Computed values

Within HSE, AlN4Sc3 in Pm-3m (at 6 gigapascals) is found to have a computed Eg (direct) of 1.397 eV. Cr3Si-type PtTi3 (-2% (111) biaxial strain) was studied in HSE, where its near-Fermi-level density of states (DOS, window half-width ≈ 0.2 eV) equals 0.817 states/eV per atom, its energy difference ΔE with respect to the unstrained lattice equals 9.020 meV/atom and its average in-plane stress (tensile positive) equals -4.908 GPa. Within GGA-PBEsol, HfO6ScTa in P4_2nm (+3% uniaxial deformation along [100]) (remark: without LO-TO splitting) is found to have a highest-frequency Γ mode without LO–TO splitting of 811 cm-1. Na3H2F in I4/mmm was studied in RPA@r2SCAN, where its ΔEf equals -1.20 eV/atom. Within HSE, IMgO6Tl in P312 (at 4 gigapascals) is found to have a frequency of the lowest Γ-point optical mode (negative values denote imaginary frequencies) of 103.5 cm-1. Al4CdSSb4 in R3m was studied in GGA-PBEsol (remark: doubtful), where its relative permittivity εr (electronic contribution, averaged over directions) equals 10.85 and its static refractive index n(0) averaged over directions equals 3.294. Hf2MoAl3 in R-3m was studied in HSE, where its computed bandgap equals 0.00 eV. Si6TaWZr in Fmm2 was studied in GGA-PBEsol (remark: without LO-TO splitting), where its highest-frequency Γ mode without LO–TO splitting equals 372 cm-1. Within GAM, cristobalite-type aluminum orthophosphate in I-4 ([100] axis strained by +2.25%, remaining dimensions unchanged) is found to have a computed Eg (direct) of 5.398 eV. Br5CsRb3Tl in P1 was studied in GGA-PBEsol, where its ΔEf equals -1.67 eV/atom. Within SevenNet-0 (machine-learned potential), BaIn2Mg in Fm-3m is found to have a frequency of the lowest Γ-point optical mode (negative values denote imaginary frequencies) of 57.12 cm-1. CrHf4 in I4/m (using the Hf4W cell parameters) was studied in GGA-PBEsol, where its frequency of the lowest Γ-point optical mode (negative values denote imaginary frequencies) equals 31.90 cm-1. Within HSE, Cs2OSb2Te3 in P1 is found to have a computed bandgap of 1.91 eV. AgAuLa2 in R-3m was studied in r2SCAN+SOC, where its V/N equals 30.6 Å3/atom. Within PET-OMat-S (machine-learned potential), LiSbSe2 in R-3m is found to have an elastic tensor component C44 of 19.29 GPa, a Poisson's ratio (Voigt–Reuss–Hill average) of 0.261, a speed of sound (longitudinal, polycrystalline) of 3.678 km/s, a polycrystalline shear wave velocity of 2.093 km/s and a Debye temperature (elastic) of 241.8 K. Au3KNa2Sb2 in R-3m was studied in r²SCAN, where its ΔEf equals -0.49 eV/atom. Within r2SCAN+SOC, InLaMgSc in Imm2 is found to have a near-Fermi-level density of states (DOS, window half-width ≈ 0.4 eV) of 0.715 states/eV per atom. F6GaRbSn in P1 was studied in WC (remark: doubtful: it includes the strain energy of another functional's geometry), where its ΔEf equals -2.56 eV/atom. Within HSE, BaCsIO6Sr in R3 is found to have a computed bandgap of 4.16 eV. AlLuO6Y2 in R-3 (-2% (10-10) biaxial strain) was studied in HSE, where its computed Eg (direct) equals 5.743 eV. Al4CuMo in P4/mmm was studied in MACE-MPA-0 (machine-learned potential) (remark: doubtful: it relaxed to a cell whose proportions differ from the given one's by over 8%), where its frequency of the lowest Γ-point optical mode (negative values denote imaginary frequencies) equals 132.3 cm-1. Within r²SCAN, CdHg4Te8Zn3 in P3m1 is found to have a ΔEf of -0.35 eV/atom. HgMgTe2 in P3m1 was studied in HSE, where its calculated density equals 5.763 g/cc, its ⟨dNN⟩ equals 2.817 Å, its a equals 4.611 Å, its lattice parameter c equals 15.03 Å and its Te-site bond length averaged over the 4 nearest neighbours equals 2.822 Å. Within GGA-PBEsol, Ta5MoPt2 in P-4m2 is found to have a V/N of 16.6 Å3/atom.